Simulation summary

CoCr3P6Te2O24 in P1 by r2SCAN+U => single-crystal elastic constant C11 111 GPa, single-crystal elastic constant C12 11.3 GPa, single-crystal elastic constant C13 31.2 GPa, single-crystal elastic constant C22 127 GPa, single-crystal elastic constant C23 50.5 GPa, single-crystal elastic constant C33 101 GPa
YAuSi in P63/mmc by r²SCAN => L* (CIELAB colour) 74, color coordinate a* 6, CIE b* 16, CIELAB chroma C* 17
orthorhombic CeIrH3 in Cmcm by r²SCAN => average atomic basin volume of cerium from Bader analysis 18.4 Å^3, average atomic basin volume of iridium from Bader analysis 20.8 Å^3, average atomic basin volume of hydrogen from Bader analysis 5.6 Å^3
orthorhombic TaWS4 in Cmm2 by r2SCAN+rVV10 => L* (CIELAB colour) 62, color coordinate a* -3, CIE b* -6, CIELAB chroma C* 7
triclinic C14H8CuF4N4O4 in P-1 by r2SCAN+rVV10 => absolute difference between majority- and minority-spin VBM energies 0.34 eV, absolute difference between majority- and minority-spin CBM energies 1.23 eV
trigonal AgPt2O6 in P-31m by r²SCAN (remark: metallic, and in good metals electrons carry most of the heat) => B/G ratio 3.88, longitudinal wave speed c_L 4.20 km/s, speed of sound (transverse waves) 1.84 km/s, Debye velocity 2.08 km/s, Debye temperature (Θ_D) 272 K, minimum lattice thermal conductivity 0.85 W/m·K
Ba2NiP2 in C2/m by r2SCAN+rVV10 => C_abs/V of a small sphere in water (400–700 nm) 16 μm²/μm³, C_abs/V of a small sphere in water (700–1350 nm) 7.1 μm²/μm³
Ti2AlB2 in Cmmm by r²SCAN => mean atomic volume 11.3 Å³ per atom
tetragonal La2Pt4GaAs3 in P-4m2 by r²SCAN => gallium 4s occupation number per atom 1.2, band center ε_4s − E_F of occupied Ga states -6.77 eV, gallium 4p occupation number per atom 2.1, band center ε_4p − E_F of occupied Ga states -3.48 eV, arsenic 4s occupation number per atom 1.6, band center ε_4s − E_F of occupied As states -11.97 eV
monoclinic MgZr4S8 in C2/m by r²SCAN => unscreened plasma energy of the conduction electrons 2.98 eV, lowest bare plasma energy over all polarisations 0.76 eV, lowest plasmon energy 1.36 eV, width of the transparent region above the plasmon frequency 0.90 eV, solar absorptivity of the opaque material 67 %, luminous transmittance of a 10 nm thick film 70 %
LaAuO3 in P21/m by r2SCAN shifted to the HSE06 gap => optical absorption edge at 1 μm⁻¹ (direct transitions only) 3.67 eV, calculated absorption edge offset above E_g 0.33 eV, optical absorption edge at 10 μm⁻¹ (direct transitions only) 4.31 eV, α_dir(589 nm) 0.00 per μm, ideal solar conversion efficiency of a 0.5 micron thick PV cell without phonon-assisted absorption 0.8 %
cubic NbFe4Sn in F-43m by r²SCAN => unscreened plasma energy of the conduction electrons 1.62 eV, lowest plasmon energy 18.18 eV, solar absorptivity of the opaque material 40 %, luminous transmittance of a 10 nm thick film 18 %, ⟨ε_2^inter⟩ (800–2500 nm) 50
cubic LiEuF3 in Pm-3m by HSE06 => calculated VBM–CBM gap 3.53 eV
triclinic MnV2TeO7 in P-1 by HSE06 => calculated VBM–CBM gap 2.80 eV
tetragonal Cu2MnSiS4 in I-42m by r²SCAN => B/G ratio 2.67, longitudinal wave speed c_L 5.69 km/s, speed of sound (transverse waves) 2.84 km/s, Debye velocity 3.19 km/s, Debye temperature (Θ_D) 360 K, minimum lattice thermal conductivity 0.91 W/m·K
rhombohedral BaSrAsI in R3m by r2SCAN+rVV10 => m_e* 0.44 m_0
tetragonal TlIBr in I4/mmm by HSE06 => calculated direct band gap 2.60 eV, calculated SOC-corrected band gap 2.17 eV, calculated minimum vertical band gap in the presence of SOC 2.23 eV
hexagonal CsVAt3 in P63/mmc by r2SCAN+rVV10 => effective mass of holes in the a–b plane 6.5 m_0, effective mass of holes in the c direction 2.6 m_0
orthorhombic ordered Mg0.5Zn0.5Al7 in Amm2 by r²SCAN => DOS at E_F 0.36 per eV per atom
LiBiIn2O6 in R3 by r²SCAN => effective mass of electrons in the (001) plane 0.27 m_0, electron effective mass along the c axis 0.28 m_0
monoclinic C8H18Cd2Cl4N2O6 in P21/c by r2SCAN+rVV10 => m*_DOS,h 7.2 m_0, effective density of states in the valence band at room temperature 4.8e+20 cm^-3, E(VB) − E(VB−1) 0.00 eV
trigonal Eu2O2S in P-3m1 by HSE06 => calculated VBM–CBM gap 1.73 eV
tetragonal Zr2TiPt in P4/mmm by r²SCAN => volume dependence of the magnetic moment, ∂ln m/∂ln V 1.57, B 130 GPa
ScFeRu in Imma by r²SCAN => distance between nearest iron atoms 2.51 Å, minimum Fe–Ru interatomic distance 2.54 Å, minimum Sc–Fe interatomic distance 2.97 Å
orthorhombic Y2IrSn4 in Amm2 by r²SCAN => single-crystal elastic constant C11 130 GPa, single-crystal elastic constant C12 47.8 GPa, single-crystal elastic constant C13 61.6 GPa, single-crystal elastic constant C22 119 GPa, single-crystal elastic constant C23 62.7 GPa, single-crystal elastic constant C33 96.2 GPa
tetragonal NaI3O8 in P-4 by r²SCAN => average atomic basin volume of sodium from Bader analysis 9.1 Å^3, average atomic basin volume of iodine from Bader analysis 16.2 Å^3, average atomic basin volume of oxygen from Bader analysis 16.6 Å^3
Rb3YBi2S6 in C2/m by r2SCAN+rVV10 => EFG V_zz (Y) 2.34 ×10²¹ V/m², asymmetry parameter η of the Y EFG tensor 0.09, EFG V_zz (Bi) -0.87 ×10²¹ V/m², asymmetry parameter η of the Bi EFG tensor 0.10, abs(C_Q) for Bi 8.88 MHz, maximum bismuth nuclear quadrupole resonance (NQR) frequency 1.48 MHz
orthorhombic CuPS in Pnma by r²SCAN => plasma frequency ω_p 0.48 eV, r.m.s. Fermi speed 2.24 ×10⁵ m/s, λ × ρ_0 517 ×10⁻¹⁶ Ω m², ħω_p,min 0.29 eV, ħω_p (max) 0.73 eV, best-axis ρλ 249 ×10⁻¹⁶ Ω m²
tetragonal Mg2RhBi in P4/mmm by HSE06 => calculated VBM–CBM gap 0.00 eV
tetragonal BaCu2BS4 in I-42m by r²SCAN => net spin moment 0.07 μB/atom
C18H20N4NiO6 in P-1 by r2SCAN+rVV10 => minimum H–O interatomic distance 0.98 Å, minimum N–H interatomic distance 1.02 Å, minimum H–C interatomic distance 1.08 Å, minimum C–O interatomic distance 1.25 Å, minimum N–C interatomic distance 1.32 Å, minimum N–Ni interatomic distance 2.04 Å
triclinic MgAuF5 in P-1 by r²SCAN => slope of E_g versus pressure 27.6 meV/GPa, calculated slope of E_g versus the natural logarithm of volume -0.89 eV, calculated dE_g^dir/d ln V -0.53 eV, B 32.4 GPa